Calculated properties

β-Si3N4(0001) with 6.0 NH2 and 6.0 NH per nm², N atom (in C4H14HfN3; bonded to 2 C and Hf; one of 2 alike) of the adsorbed product of the step N-Hf(NMe2)3* + NH3 → N-Hf(NH2)(NMe2)2* + HNMe2 (earlier: Hf(NMe2)4 binds at N-H and loses NMe2 as HNMe2), coverage 0.67 per nm² | r2SCAN ΔSCF on r2SCAN+rVV10 geometries (remark: its lab check passed, but had no case like this; the product may have lower forms) | N 1s XPS peak position on a binding-energy scale zeroed at the adsorbate-free surface's vacuum level and calibrated with one measured line 401.13 eV | N 1s BE shift from the substrate signal 0.71 eV | ΔBE_initial(N 1s) vs. substrate peak 0.30 eV | final-state relaxation term in BE(N 1s) − BE(substrate N 1s) 0.41 eV